First-principles data

trigonal V$_{3}$W$_{2}$Cr$_{4}$ (space group P$\bar{3}$m1) / r2SCAN meta-GGA / V 3d PDOS per atom integrated over occupied states 3.9 / centre of gravity of the occupied V 3d states with respect to the Fermi energy -1.70 eV / W 5d PDOS per atom integrated over occupied states 5.0 / centre of gravity of the occupied W 5d states with respect to the Fermi energy -2.67 eV / Cr 3d PDOS per atom integrated over occupied states 5.2 / centre of gravity of the occupied Cr 3d states with respect to the Fermi energy -1.81 eV
Nb2MoAl (space group P4/mmm) / r2SCAN meta-GGA (remark: metallic, and in good metals electrons carry most of the heat) / electronic thermal conductivity LσT at 300 K (Wiedemann–Franz) 20 W m-1 K-1 / B/G ratio 2.46 / P-wave velocity V$_{P}$ 6.07 km s⁻¹ / transverse sound velocity 3.12 km s⁻¹ / average elastic wave velocity v$_{m}$ 3.49 km s⁻¹ / θ$_{D}$ 405 K / minimum lattice thermal conductivity κ$_{min}$ 1.0 W m-1 K-1